Calculated properties

Formula  Space group  System  Theory  Result
CaPb2Te2Se  Immm  -  GLLB-SC  theoretical minimum direct energy gap 2.076 eV
triclinic SbPbF$_{7}$  P-1  at p = 1 GPa  HSE  theoretical minimum direct energy gap 5.521 eV; orientationally averaged effective hole mass (harmonic average) 2.831 m0
monoclinic Mg$_{2}$Zn$_{2}$Se$_{3}$Te  C2  -  HSE  theoretical minimum direct energy gap 2.792 eV; orientationally averaged effective hole mass (harmonic average) 0.387 m0
C6H2Br2N2O  P212121  at 2 GPa  DD-r2SCANH  theoretical minimum direct energy gap 3.849 eV
tetragonal NbVO$_{5}$  P4/nmm  -  HSE  theoretical minimum direct energy gap 3.047 eV
tetragonal Ba$_{2}$YAgO$_{4}$  P4/mmm  -  HSEsol  theoretical minimum direct energy gap 3.246 eV
PdS2O5  C2/c  +1.2% biaxial strain in the (010) plane  GW (G0W0 from PBEsol)  theoretical minimum direct energy gap 2.523 eV
rhombohedral NaBrF$_{2}$  R-3m  -  DD-RSH-CAM  theoretical minimum direct energy gap 5.960 eV
rhombohedral LiCa$_{2}$AgCl$_{6}$  R3  -  HSEsol  theoretical minimum direct energy gap 5.120 eV; median optical transition energy 10.62 eV
Ca3HfSnO7  I4mm  -  DD-RSH-CAM  theoretical minimum direct energy gap 6.471 eV
monoclinic C$_{6}$H$_{10}$S$_{6}$  C2  at p = 6 GPa  OFR2  theoretical minimum direct energy gap 1.641 eV
monoclinic C$_{18}$H$_{12}$N$_{2}$Te$_{2}$  C2  -  rVV10  theoretical minimum direct energy gap 2.212 eV